Q: What does DD-PBE0 on HSE06 geometries give for the Nb–Y complex (Nb$_\text{Zr}$–Y$_\text{Zr}$) in monoclinic ZrO$_{2}$ [P2$_{1}$/c, no. 14] (charge +1, spin 1/2, about C1 symmetry, nucleus: Zr with 7 O at 2.03 to 2.34 Å, 2.17 Å from the atom with the most spin) (remark: the isotropic part lacks core polarization)?
A: The Zr-91 spin-dipolar hyperfine constant A$_{dip}$ (A∥ = A$_{iso}$ + 2A_dip) is 0.58 MHz.

Q: What does HSE06 give for the Al–H complex (Al$_\text{Si}$–H$_\text{i}$) in zircon-type ZrSiO$_{4}$ (charge +1, spin 1/2, about C1 symmetry, nucleus: Zr with 8 O at 2.06 to 2.32 Å, 2.23 Å from the atom with the most spin) (remark: the isotropic part lacks core polarization)?
A: The Zr-91 spin-dipolar hyperfine constant A$_{dip}$ (A∥ = A$_{iso}$ + 2A_dip) is 0.54 MHz.